Simulation summary

MgSiZr$_2$ (No. 123)
functional: MS2
density of states within about 0.2 eV of the Fermi level: 0.848 states/eV per atom
mean Fermi velocity: 3.675 10⁵ m/s

As$_4$BeMgSn$_2$ (No. 82)
functional: TM
remark: doubtful: it includes the strain energy of another functional's geometry
formation energy: -0.21 eV/atom

BiIn$_2$Ni$_2$Sb (No. 115)
functional: HSEsol
calculated band gap: 0.00 eV

InSn (No. 123), -1% uniaxial strain along [100]
functional: r2SCAN
density of states within about 0.2 eV of the Fermi level: 0.481 states/eV per atom
mean Fermi velocity: 11.94 10⁵ m/s